Computed values

α-cristobalite SiO2(101) with a single-silanol density of 4.9 nm⁻², band of the symmetric Mo-Cl stretch of Cl bonded to Mo (one mode per cell) at the reacting site before the step O-MoCl4* + N2H4 → O-MoCl3(NHNH2)* + HCl (earlier: MoCl5 binds at O-H and loses Cl as HCl), 1.6 nm² cell; r2SCAN+rVV10 (remark: such values missed their lab check in r2SCAN+rVV10); harmonic wavenumber 401 cm-1; harmonic wavenumber with D in place of H 402 cm-1